DFT results

Q: What does vdW-DF3-opt1 give for BaZnGa [P63/mmc, #194]?
A: The density of states N(E) averaged over approximately EF ± 0.2 eV is 0.868 states/eV per atom.

Task: estimate the r2SCAN+rVV10 result for 1T-niobium ditelluride [P-3m1, #164] (+2.25% strain along the [11-20] axis, no transverse cell relaxation).
Answer: density of states N(E) averaged over approximately EF ± 0.2 eV 0.653 states/eV per atom, average Fermi velocity 4.349 10⁵ m/s, energy relative to the unstrained structure 4.594 meV/atom and σ (uniaxial, tension positive) 2.331 GPa

Q: What does HSE06 give for MoAl [Pmma, #51]?
A: The density of states N(E) averaged over approximately EF ± 0.2 eV is 0.475 states/eV per atom and the average Fermi velocity is 5.471 10⁵ m/s.

Q: What does r²SCAN give for WAl5 [R32, #155] (under uniaxial strain of +2.4% in the [1-100] direction)?
A: The density of states N(E) averaged over approximately EF ± 0.2 eV is 0.245 states/eV per atom, the energy relative to the unstrained structure is 5.126 meV/atom and the σ (uniaxial, tension positive) is 4.392 GPa.